Computed values

| crystal | space group | system | theory | remark | result |
|---|---|---|---|---|---|
| reaction MoBr4(g) + 4 SiH4(g) → MoSi2(s) + 2 SiBr2(g) + 8 H2(g) | - | - | rev-vdW-DF2 | this method missed its lab check, putting depositions too far uphill | E_elec(products) − E_elec(reactants) -1.43 eV; Δ_rG at 200 °C, p_i = 1 bar for every gas -4.36 eV; Δ_rG at 300 °C, p_i = 1 bar for every gas -4.91 eV; Δ_rG at 400 °C, p_i = 1 bar for every gas -5.47 eV |
| α-quartz silicon dioxide | P3221 | B-Ga pair (BSi–GaSi), charge -1, spin 1/2, about C1 symmetry, nucleus: Si with 4 O at 1.59 to 1.63 Å, 3.77 Å from the atom with the most spin | DD-PBE0 on HSE06 geometries | the isotropic part lacks core polarization | ²⁹Si isotropic hyperfine coupling constant 0.37 MHz; anisotropic ²⁹Si hyperfine constant b (A∥ = a + 2b) -0.29 MHz |
| InGaZnO4:Si (R3m, 25% substitution on the Ga site, [Si] = 3.1×10²¹ cm⁻³) | - | crystalline, Ga and Zn in distinct layers, ordered neutral dopants, lattice constants fixed at pristine r2SCAN values, SOC neglected | LAK on r²SCAN geometries | not checked against measurements | Fermi level position above the CBM (pristine host, same electron density, compensating jellium) 1.961 eV |
| the reaction SiH(CH3)3* → SiH(CH3)2* + CH3* on Ru(0001) | - | - | harmonic transition-state theory on RPBE//rev-vdW-DF2 | it probably has a faster way to split | log10(k_rev/s⁻¹) at 300 °C, per site at unit coverages -11.8; log10 of the reactive sticking coefficient at 300 °C -21.2 |
| zinc(II) selenide | F-43m | Sb substituting for Se at an intrinsic stacking fault (ISF) on (111), charge state -1 | r2SCAN | not checked against measurements | dopant segregation energy at the site closest to the fault plane, taken from the side of the polar fault with the lower dopant energy, negative values meaning segregation is favored 0.013 eV; dopant segregation energy at the most favorable site near the fault, taken from the side of the polar fault with the lower dopant energy, negative values meaning segregation is favored 0.005 eV |
| CHC(CH)N adspecies on the Si termination of CoSi2(111) | - | - | rev-vdW-DF2 | - | sum of net atomic Bader charges over the adsorbate -2.57 e; work function change upon adsorption at one adsorbate per 1.12 nm² -0.32 eV; highest harmonic wavenumber of the adsorbate 3062 1/cm |
| bare Pt(111) | - | ethanol adsorbed, 1.07 nm² cell | transition-state theory on r²SCAN+rVV10 | its electronic state is in doubt | activation energy of non-dissociative desorption at 250 °C (Arrhenius) 0.74 eV; log10 of the prefactor of molecular desorption in s⁻¹ at 250 °C 16.4; log10 of the rate coefficient for molecular desorption in s⁻¹ at 150 °C 7.5; log10 of the rate coefficient for molecular desorption in s⁻¹ at 250 °C 9.3; log10 of the rate coefficient for molecular desorption in s⁻¹ at 350 °C 10.4; log10 of the rate coefficient for molecular desorption in s⁻¹ at 450 °C 11.2 |
| C2H4 adsorbed on Si-terminated PtSi(011) (axes b < a < c) | - | - | rev-vdW-DF2 | this method missed its lab check on binding energies | Gibbs adsorption energy within the harmonic approximation at 200 °C and 10 Pa -0.51 eV; Gibbs adsorption energy within the harmonic approximation at 300 °C and 10 Pa -0.25 eV; Gibbs adsorption energy within the harmonic approximation at 400 °C and 10 Pa 0.00 eV |